r2SCAN molecular dynamics predicts that one impact of a neutral 25 eV Ar atom on fluorinated monoclinic HfO2(-111), with 18.3 F per nm² (incident along the normal, on a line that passes 1.88 Å from F 1.8 Å above the top and 1.18 Å from F 1.2 Å above the top, slab at 0 K, depths below the host's highest atom, negative above it) (remark: the total energy wasn't well conserved; one trajectory, not a mean) has a projectile's kinetic energy 1.2 fs into the simulation of 25.01 eV, a projectile's kinetic energy 7.1 fs into the simulation of 24.89 eV, a projectile's kinetic energy 13.1 fs into the simulation of 23.79 eV, a projectile's kinetic energy 19.3 fs into the simulation of 18.79 eV, a projectile's kinetic energy 22.1 fs into the simulation of 15.34 eV and a projectile's kinetic energy 27 fs into the simulation of 10.66 eV.
r2SCAN molecular dynamics predicts that one impact of a neutral 25 eV Ar atom on clean Ru(0001) (incident along the normal, on a line that passes 0.77 Å from Ru at the top and 1.30 Å from Ru 2.0 Å below the top, slab at 0 K, depths below the host's highest atom, negative above it) (remark: one trajectory, not a mean) has a projectile's kinetic energy 1.2 fs into the simulation of 25.02 eV, a projectile's kinetic energy 7.1 fs into the simulation of 24.95 eV, a projectile's kinetic energy 13 fs into the simulation of 24.75 eV, a projectile's kinetic energy 19 fs into the simulation of 23.55 eV, a projectile's kinetic energy 25.5 fs into the simulation of 14.38 eV and a projectile's kinetic energy 28.6 fs into the simulation of 6.86 eV.
r2SCAN molecular dynamics gives one impact of a neutral 50 eV Ar atom on clean Si$_{0.5}$Ge$_{0.5}$(100) p(2x2) slab with tilted dimers (incident along the normal, aimed at a point 0.1 Å from the highest Si atom, on a line that passes 0.10 Å from Si 0.9 Å below the top and 1.97 Å from Ge 3.1 Å below the top, slab at 0 K, depths below the host's highest atom, negative above it) (remark: one trajectory, not a mean) a projectile's kinetic energy 0.8 fs into the simulation of 50.01 eV, a projectile's kinetic energy 5 fs into the simulation of 49.93 eV, a projectile's kinetic energy 9.2 fs into the simulation of 49.39 eV, a projectile's kinetic energy 13.4 fs into the simulation of 47.13 eV, a projectile's kinetic energy 17.9 fs into the simulation of 31.79 eV and a projectile's kinetic energy 20.1 fs into the simulation of 15.08 eV.
r2SCAN molecular dynamics gives one impact of a neutral 25 eV Ar atom on initially bare TiN(100), after 11.2 exchanges per nm² of N for 2 O (incident along the normal, on a line that passes 1.72 Å from O 0.4 Å above the top and 1.61 Å from O 0.2 Å above the top, slab at 0 K, depths below the host's highest atom, negative above it) (remark: one trajectory, not a mean) a projectile's kinetic energy 40 fs into the simulation of 5.09 eV, a projectile's kinetic energy 53.8 fs into the simulation of 4.51 eV, a projectile's kinetic energy 72.6 fs into the simulation of 1.63 eV, a projectile's kinetic energy 97.9 fs into the simulation of 1.98 eV, a projectile's kinetic energy 134.8 fs into the simulation of 2.73 eV and a projectile's kinetic energy 151.6 fs into the simulation of 2.74 eV.